Computed values

tetragonal SiSe2 (space group I-42d), lattice fixed to that of GeSe2
functional: PBEsol
hole conductivity effective mass (directional harmonic mean): 0.970 m_e

AgZnVO4 (space group I-4)
functional: PBEsol
remark: doubtful
hole conductivity effective mass (directional harmonic mean): 5.122 m_e

PbHgSSe (space group P3m1)
functional: mBJ
hole conductivity effective mass (directional harmonic mean): 0.865 m_e

tetragonal AuK5O2Se (space group P4/mmm)
functional: r2SCAN
remark: doubtful
hole conductivity effective mass (directional harmonic mean): 2.276 m_e

tetragonal Ca4Rb3CsAs2Sb2 (space group I4mm)
functional: r2SCAN
remark: doubtful
hole conductivity effective mass (directional harmonic mean): 3.472 m_e

AgCdAlTe3 (space group Cm)
functional: r2SCAN
remark: doubtful
hole conductivity effective mass (directional harmonic mean): 0.641 m_e

rhombohedral Zr2Pt2GeSn (space group R3m)
functional: WC
hole conductivity effective mass (directional harmonic mean): 0.426 m_e

rhombohedral Au3LiNa2C6 (space group R32)
functional: r2SCAN
remark: doubtful
hole conductivity effective mass (directional harmonic mean): 0.852 m_e

trigonal CaSrNCl (space group P-3m1)
functional: r²SCAN+rVV10+SOC
remark: doubtful
hole conductivity effective mass (directional harmonic mean): 4.452 m_e

triclinic K3Rb2CsTeS2Se3 (space group P1)
functional: HISS
hole conductivity effective mass (directional harmonic mean): 2.818 m_e
G_Hill: 7.53 GPa
Young's modulus (Voigt–Reuss–Hill average): 19.35 GPa
highest Γ-point phonon frequency of the simulation cell: 389.7 cm⁻¹
mixing energy relative to Rb3K3TeS2Se3 and Cs3K3TeS2Se3 in the R3 structure: 1.573 meV per atom
νH: 0.286

monoclinic Au2B2STe2Se (space group C2)
functional: r2SCAN
remark: doubtful
hole conductivity effective mass (directional harmonic mean): 0.465 m_e

orthorhombic Pb2BaS3 (space group Immm)
functional: r2SCAN
remark: doubtful
hole conductivity effective mass (directional harmonic mean): 0.370 m_e